First-principles data

PBEsol on HSE06 geometries predicts that B replacing Al neighboring a vacant N site (B$_\text{Al}$–Va$_\text{N}$) in Al1 N1 (charge 0, spin 1/2, about Cs symmetry, nucleus: Al with 4 N at 1.88 to 1.94 Å, 3.01 Å from the atom with the most spin) (remark: the isotropic part lacks core polarization) has a ²⁷Al isotropic hyperfine coupling constant of 17.3 MHz and an axial part b of the aluminum-27 hyperfine interaction (A∥ = A$_{iso}$ + 2b) of 0.95 MHz.
r2SCAN on HSE06 geometries predicts that Ca replacing Al neighboring N replacing O (Ca$_\text{Al}$–N$_\text{O}$) in sapphire (Al$_2$O$_3$) (charge -1, spin 1/2, about C1 symmetry, nucleus: Al with 1 N at 1.86 Å and 5 O at 1.87 to 2.01 Å, 1.86 Å from the atom with the most spin) (remark: the isotropic part lacks core polarization) has a ²⁷Al isotropic hyperfine coupling constant of -35.9 MHz and an axial part b of the aluminum-27 hyperfine interaction (A∥ = A$_{iso}$ + 2b) of 0.62 MHz.